First-principles data

| formula | system | method | C$_Q$(⁶⁹Ga) [MHz] | η$_{EFG}$ | integrated spin magnetization in the atom's Voronoi volume [electrons] | net s-electron spin within the atom's projector augmented-wave sphere [electrons] | site-projected net spin of p character (PAW sphere) [electrons] |
|---|---|---|---|---|---|---|---|
| GaN | Ga-site Al next to Ga-site Ca, charge 0, spin 1/2, about C1 symmetry, nucleus: Ga with 4 N at 1.93 to 1.95 Å, 3.38 Å from the atom with the most spin | DFT-HSE06 | -3.89 | 0.32 | -0.002 | -0.001 | -0.001 |